compound & symmetry & functional & bulk modulus [GPa] & experiment \\
\hline
LiFe(SO4)F & C2/c & r2SCAN+U & 74 & - \\
Hf4Mo3Mn5 & P-6m2, no. 187 & r²SCAN & 124 & - \\
Cr7Ge & P-4m2, no. 115 & r²SCAN & 85 & - \\
SrFeAlGe2 & P3m1, no. 156 & r²SCAN & 60 & - \\
LiCo4CuSi2 & P4/mmm, no. 123 & r²SCAN & 168 & - \\
WReC2 & P-6m2, no. 187 & r²SCAN & 420 & - \\
WNiB & P-62m, no. 189 & r²SCAN & 333 & - \\
Li2NiMn2AlO8 & P212121 & r2SCAN+U & 148 & - \\
Ti2Ni3Si & P63/mmc, no. 194 & r²SCAN & 197 & - \\
betaII-lithium orthovanadate & - & r²SCAN & 70 & - \\
V2O5 (vanadium(V) oxide) & C2/m, no. 12 & r2SCAN+rVV10 & 73 & V2O5 (Pmmn): bulk modulus 50 GPa \\
LiBa4MnWTeO12 & Cm, no. 8 & r2SCAN+U & 108 & - \\
Nb4BiSe & P4mm & r²SCAN & 55 & - \\
Zr2TaFe6 & R-3m, no. 166 & r²SCAN & 151 & - \\
YPtGe & Pmmn, no. 59 & r²SCAN & 129 & - \\
HfFeCo2 & P4/mmm, no. 123 & r²SCAN & 160 & - \\
V4MnFe2 & I4/mmm, no. 139 & r²SCAN & 119 & - \\
Sr16Cu8O23 & P-1 & r2SCAN+U & 102 & - \\
RbAuBr3 & C2/m, no. 12 & r2SCAN+rVV10 & 18 & - \\
LiMnRhO4 & P4122, no. 91 & r2SCAN+U & 136 & - \\
MgMn2Al & Fm-3m, no. 225 & r²SCAN & 68 & - \\
CuFeScO4 & P2/m, no. 10 & r2SCAN+U & 178 & - \\
SbF3 (antimony(III) fluoride) & Ama2, no. 40 & r²SCAN & 18 & - \\
Li2Ti5Se8 & Cm, no. 8 & r²SCAN & 58 & - \\